Formula  System  Functional  Remark  Transition level above valence band of amorphous InGaZnO4 (+2/-1) [eV]  Transition level above valence band of amorphous InGaZnO4 (-1/-2) [eV]
O interstitial near the amorphous HfO₂/amorphous InGaZnO₄ interface  1.1 Å into the amorphous InGaZnO4 from interface 1, bonded to 1 Hf + 1 O + 1 Zn at charge +2, bonded to 2 In + 1 Zn at charge -2  HISS  one site in one model; includes a wider rearrangement of the stack; the defect moves or rebonds away from this site; not converged with the cell's size; the same calculation in HSE06 missed its lab check  1.62  2.38